## PbMg11Te12 (No. 156), H interstitial
r²SCAN, against HSE06's band edges results
donor transition level below the conduction band minimum: 1.55 eV
acceptor energy level EA measured from the top of the valence band: 0.55 eV
depth of the defect's deepest level from the nearer band edge: 0.55 eV
formation energy of interstitial H⁺ with the Fermi level at the valence band maximum: 1.18 eV

## SiBCP (P3m1), interstitial H
r²SCAN+rVV10, against HSE06's band edges results
donor transition level below the conduction band minimum: 1.09 eV
acceptor energy level EA measured from the top of the valence band: 0.37 eV
depth of the defect's deepest level from the nearer band edge: 0.37 eV
formation energy of interstitial H⁺ with the Fermi level at the valence band maximum: 2.22 eV

## Y3CuSiS7 (No. 173), P substituting for S
r²SCAN, against HSE06's band edges results
donor transition level below the conduction band minimum: 2.28 eV
acceptor energy level EA measured from the top of the valence band: 0.82 eV
depth of the defect's deepest level from the nearer band edge: 0.82 eV

## Cd2RuCl6 (C2/m), interstitial H
r²SCAN+rVV10, against HSE06's band edges results
donor transition level below the conduction band minimum: 2.45 eV
acceptor energy level EA measured from the top of the valence band: 1.58 eV
depth of the defect's deepest level from the nearer band edge: 1.48 eV
formation energy of interstitial H⁺ with the Fermi level at the valence band maximum: 0.98 eV

## CaSnTe2 (R-3m), interstitial H
r²SCAN+rVV10, against HSE06's band edges results
donor transition level below the conduction band minimum: 1.21 eV
acceptor energy level EA measured from the top of the valence band: 0.30 eV
depth of the defect's deepest level from the nearer band edge: 0.30 eV
formation energy of interstitial H⁺ with the Fermi level at the valence band maximum: 1.71 eV

## Ca4SnSe2S3 (No. 166), H interstitial
r²SCAN, against HSE06's band edges results
donor transition level below the conduction band minimum: 1.37 eV
acceptor energy level EA measured from the top of the valence band: 0.81 eV
depth of the defect's deepest level from the nearer band edge: 0.81 eV
formation energy of interstitial H⁺ with the Fermi level at the valence band maximum: 1.19 eV

## ZnAlSbTe (No. 160), H interstitial
r²SCAN, against HSE06's band edges results
donor transition level below the conduction band minimum: 1.08 eV
acceptor energy level EA measured from the top of the valence band: 0.92 eV
depth of the defect's deepest level from the nearer band edge: 0.92 eV
E_f(H_i⁺) at the VBM referenced to H2(g): 1.02 eV

## SrAgVO4 (P21/c), Hg on Ag's site
r²SCAN, against HSE06's band edges results
donor transition level below the conduction band minimum: 1.92 eV
acceptor energy level EA measured from the top of the valence band: 2.19 eV
depth of the defect's deepest level from the nearer band edge: 1.92 eV

## ordered Mg0.25Zn0.75Se (No. 121), H interstitial
r²SCAN, against HSE06's band edges results
donor transition level below the conduction band minimum: 0.98 eV
depth of the defect's deepest level from the nearer band edge: 0.98 eV
acceptor energy level EA measured from the top of the valence band: 1.70 eV
formation energy of interstitial H⁺ with the Fermi level at the valence band maximum: 0.61 eV

## AgCdBeAlS4 (I-4), Pd on Ag's site
r²SCAN+rVV10, against HSE06's band edges results
donor transition level below the conduction band minimum: 2.44 eV
acceptor energy level EA measured from the top of the valence band: 2.14 eV
depth of the defect's deepest level from the nearer band edge: 1.01 eV
acceptor PL peak energy: 1.73 eV
classical capture barrier: 1.80 eV

## double perovskite strontium yttrium niobate, Cl interstitial
r²SCAN, against HSE06's band edges results
donor transition level below the conduction band minimum: 2.80 eV
acceptor energy level EA measured from the top of the valence band: 2.09 eV
depth of the defect's deepest level from the nearer band edge: 2.09 eV

## HfPO3N (P41), interstitial Na
r²SCAN, against HSE06's band edges results
donor transition level below the conduction band minimum: 1.14 eV
depth of the defect's deepest level from the nearer band edge: 1.14 eV

## I-copper tungsten sulfide, H interstitial
r²SCAN+rVV10, against HSE06's band edges results
donor transition level below the conduction band minimum: 1.07 eV
acceptor energy level EA measured from the top of the valence band: 2.05 eV
depth of the defect's deepest level from the nearer band edge: 1.07 eV

## Be3Po2Te (No. 36), H interstitial
r²SCAN, against HSE06's band edges results
donor transition level below the conduction band minimum: 2.19 eV
acceptor energy level EA measured from the top of the valence band: 0.37 eV
depth of the defect's deepest level from the nearer band edge: 0.37 eV
formation energy of interstitial H⁺ with the Fermi level at the valence band maximum: 1.69 eV

## beta-yttrium disilicate (No. 12), Cu interstitial
r²SCAN, against HSE06's band edges results
donor transition level below the conduction band minimum: 1.58 eV
acceptor energy level EA measured from the top of the valence band: 5.02 eV
depth of the defect's deepest level from the nearer band edge: 1.70 eV

## HgBeTe2 (No. 122), H interstitial
r²SCAN, against HSE06's band edges results
donor transition level below the conduction band minimum: 0.84 eV
acceptor energy level EA measured from the top of the valence band: 1.00 eV
depth of the defect's deepest level from the nearer band edge: 0.84 eV
formation energy of interstitial H⁺ with the Fermi level at the valence band maximum: 1.05 eV